Simulation summary

Calculations on H2 adsorbed on amorphous HfO2 (6.7 OH nm⁻²) with co-adsorbed MoCl4 and Cl from MoCl5 dissociation (slab cell with a surface area of 1.19 nm²) with transition-state theory on HSE06-D3(BJ)//r2SCAN+rVV10 (remark: not checked against measurements; one patch of a glass that a learned potential made) yield a log10 k_des (k_des in s⁻¹) for desorption of the intact molecule at 450 °C of 13.2.

Calculations on bis(ethylcyclopentadienyl)ruthenium adsorbed on a full inhibitor layer of (dimethylamino)trimethylsilane (bound by SiMe3(NMe2) + H* → SiC3H9* + C2H7N; 2.5 per nm²) on hydroxylated α-cristobalite SiO2(101) (4.9 single silanols/nm²) (slab cell with a surface area of 1.63 nm²) with transition-state theory on HSE06-D3(BJ)//r2SCAN+rVV10 (remark: not checked against measurements; with estimated vibrations) yield a log10 k_des (k_des in s⁻¹) for desorption of the intact molecule at 150 °C of 11.4 and a log10 k_des (k_des in s⁻¹) for desorption of the intact molecule at 250 °C of 12.8.

With transition-state theory on r2SCAN+rVV10, we obtain for H2 adsorbed on a full inhibitor layer of methanesulfonic acid (bound by MeSO3H + OH* → CH3SO3* + H2O; 3.6 per nm²) on amorphous Al2O3 with 7.2 OH per 100 Å² of surface (slab cell with a surface area of 1.11 nm²) (remark: this method missed its lab check on layers' densities and losses; one patch of a glass that a learned potential made; the reference surface relaxed to a lower form; the slab has a lower form) a log10 k_des (k_des in s⁻¹) for desorption of the intact molecule at 350 °C of 13.0 and a log10 k_des (k_des in s⁻¹) for desorption of the intact molecule at 450 °C of 13.0.

With transition-state theory on r2SCAN+rVV10, we obtain for TiCl4 adsorbed on a full inhibitor layer of aniline (bound by aniline → C6H6N* + ½ H2; 4.5 per nm²) on clean TiN(100) surface (slab cell with a surface area of 1.78 nm²) (remark: not checked against measurements; its electronic state is in doubt; the adsorbed precursor has a lower state, perhaps behind a barrier; with estimated vibrations) a log10 k_des (k_des in s⁻¹) for desorption of the intact molecule at 150 °C of 12.3.